First-principles data

crystal  space group  system  functional  computed E$_g$^dir [eV]  measured
AlGaNP  R3m  -  PBE0  0.896  -
zinc blende SiSn  -  -  B3LYP  1.915  -
hexagonal Na$_2$CO$_3$  -  +3% biaxial strain parallel to (0001)  HSE06@PBE  4.937  -
cubic ZnS  -  -  PBEsol  2.087  band gap = 3.54 eV (sphalerite, 298 K)
PbCl2  Cmce  on the lattice of PbBr2  PBE0@PBE  5.151  unstrained PbCl2 (orthorhombic, Pnma): band gap = 4.86 eV (5 K, from n=1 and n=2 excitons, assumed hydrogenic, exciton series)
ZrGeO4  P-4m2  -  HSEsol  2.320  -
YAlO3  R-3c  +0.75% biaxial strain in the (0001) plane  HSE06@PBE  7.014  -
CaSr$_2$F$_6$  Immm  under 5 GPa pressure  PBEsol  7.346  -